Simulation summary

formula; case; method; remark; d_min(Ir–Ir) [Å]; longest Ir-Ir bond distance [Å]; substrate–adsorbate bond distance d(Ir–F) [Å]
bare Ir(111); "surface Ir atom (bonded to 9 Ir, and to F of the adsorbate; level with the adsorbate-free surface's top heavy atom; one of 3 alike) beside reacted ClF3 (split into Cl (on Ir) and 3 × F (on Ir)), coverage 0.98 per nm²"; r²SCAN+rVV10; other products may be lower; 2.69; 2.75; 1.94